DFT results

With DFT (r2SCAN), we obtain for CsAlAs2Se5 (P1) a ρ of 4.09 g/cm³, an energy above the convex hull of competing phases of 10 meV per atom and an atomisation energy per atom of 3.21 eV atom⁻¹.
Calculations on monoclinic PdHfF8 (#12) with r2SCAN+rVV10 yield a ρ of 5.80 g/cm³, an energy above the convex hull of competing phases of 153 meV per atom and an atomisation energy per atom of 4.42 eV atom⁻¹.
Calculations on tetragonal ordered In0.875Al0.125As (#111) with hybrid DFT (HSE06) yield a calculated band-gap energy of 0.71 eV.
Calculations on InRuO4 (P21/c) with hybrid DFT (HSE06) yield a calculated band-gap energy of 1.77 eV.
With DFT (r2SCAN), we obtain for CaAl2S4 (P-3m1) a mean atomic volume of 22.7 Å³ per atom.
Calculations on orthorhombic Ba2LuGaSe5 (#36) with DFT (r2SCAN) yield an E_f of -1.90 eV atom⁻¹.
With DFT (r2SCAN), we obtain for the (11-2) face of monoclinic V3Ni10Al (#12) a work function of 5.00 eV.
With r2SCAN+rVV10, we obtain for triclinic W(NH3)O3 (#1) a ρ of 5.48 g/cm³ and an atomisation energy per atom of 4.99 eV atom⁻¹.
Calculations on monoclinic Ni7Pd5 (#12) with DFT (r2SCAN) yield an E_f of 0.06 eV atom⁻¹.
With DFT (r2SCAN), we obtain for the (001) face of tetragonal Pt4Cu3Sb (#139) (slab: large) a H2O adsorption energy (r2SCAN) of -0.63 eV, a NH3 adsorption energy (r2SCAN) of -0.94 eV and a ΔE_ad(H2O) − ΔE_ad(NH3) from DFT with r²SCAN of 0.31 eV.
Calculations on the (111) face of orthorhombic PtCd (#51) with DFT (r2SCAN) yield a γ_surf of 1.21 J/m2.
With DFT (PBEsol), we obtain for the (10-13) face of hexagonal TaNi2Be (#194) (non-spin-polarized) a work function of 4.54 eV.